DFT-r2SCAN gives La8Bi5Te (I-4) a r2SCAN work of adhesion to Mg(0001) of 0.92 J m-2 and a wetting ratio W$_{ad}$/2γ with Mg(0001) (r²SCAN) of 0.751.
DFT-r2SCAN predicts that SrMgAg$_{2}$ (Pnma) (partner: Mg(0001)) has a r2SCAN work of adhesion to Mg(0001) of 0.90 J m-2.
DFT-r2SCAN predicts that CaLa$_{5}$Te$_{8}$ (I$\bar{4}$) (partner: Mg(0001), face: (1 1 0)) has a r2SCAN work of adhesion to Mg(0001) of 0.57 J m-2 and a wetting ratio W$_{ad}$/2γ with Mg(0001) (r²SCAN) of 0.467.
DFT-r2SCAN predicts that HfPd2Al5 (I4/mmm) has a r2SCAN work of adhesion to Mg(0001) of 1.72 J m-2, a γ$_{int}$ with Mg(0001) (r2SCAN) of 0.40 J m-2 and a wetting ratio W$_{ad}$/2γ with Mg(0001) (r²SCAN) of 1.411.
DFT-r2SCAN gives ZrNi2Al5 (I4/mmm) a r2SCAN work of adhesion to Mg(0001) of 1.75 J m-2, a γ$_{int}$ with Mg(0001) (r2SCAN) of 0.61 J m-2 and a wetting ratio W$_{ad}$/2γ with Mg(0001) (r²SCAN) of 1.437.
DFT-r2SCAN gives Zr3GeN (Cmcm) (partner: Mg(0001), face: (0 2 3)) a r2SCAN work of adhesion to Mg(0001) of 1.60 J m-2.
DFT-r2SCAN predicts that PrRh2Ge2 (I4/mmm) (partner: Mg(0001), face: (1 0 3)) has a r2SCAN work of adhesion to Mg(0001) of 1.66 J m-2, a wetting ratio W$_{ad}$/2γ with Mg(0001) (r²SCAN) of 1.363 and a γ$_{int}$ with Mg(0001) (r2SCAN) of 0.24 J m-2.
DFT-r2SCAN gives La$_{3}$Pb (Pm$\bar{3}$m) a r2SCAN work of adhesion to Mg(0001) of 1.21 J m-2, a γ$_{int}$ with Mg(0001) (r2SCAN) of 0.15 J m-2 and a wetting ratio W$_{ad}$/2γ with Mg(0001) (r²SCAN) of 0.993.
DFT-r2SCAN gives Zr$_{3}$TiN (P2$_{1}$/m) (partner: Mg(0001)) a r2SCAN work of adhesion to Mg(0001) of 2.72 J m-2 and a wetting ratio W$_{ad}$/2γ with Mg(0001) (r²SCAN) of 2.228.